Simulation summary

According to DFT-r2SCAN, the silicon–hydrogen complex (Si_In–Hᵢ) in CuAu-type As₂GaIn (In and Ga in alternate (001) planes (the real alloy is mostly random), charge 0, Cs symmetry, local vibrational mode: the highest of 5, mainly a stretch of Si-H) (remark: the neighbours' giving way would lower it by roughly 1%) has an anharmonic fundamental wavenumber (along this mode alone) of 1848 cm-1, an anharmonic first-overtone wavenumber of 3611 cm-1, an anharmonic fundamental wavenumber (with D in place of H) of 1343 cm-1, an anharmonic H/D wavenumber ratio of 1.376 and an anharmonic change of the wavenumber (from the harmonic one) of -4.4 %.